DFT results

At the PBEsol level, a neutral Ta-site vacancy in Mo3Ta2 (No. 166) (35 atoms per supercell) shows a DOS within ~0.4 eV of EF of 0.647 states/eV per atom. According to PBEsol, CdZn3S2Se2 (Cm) has a V/N of 22.1 Å³ per atom. At the PBEsol level, the (100) surface of MgZn2S2Se (Imm2) (5.8 Å film) shows an E_vac − E_VBM of 5.80 eV. At the SevenNet-l3i5+D3(BJ) (machine-learned potential) level, a neutral Zr vacancy in Hf2Zr2SnSe10 (P-3m1) (45-atom cell, from the pure elements) shows a formation energy E_f of 6.92 eV.